DFT results

V4SiC3 (space group P6_3/mmc) / r²SCAN / volume 10 Å³ per atom
Ra2Ag5CmS6 (space group C2/m) / r²SCAN / volume 24 Å³ per atom
La2MgGa3 (space group Fmmm) / r²SCAN / volume 25 Å³ per atom
Ti4GaSi (space group P4/mcc) / r²SCAN / volume 16 Å³ per atom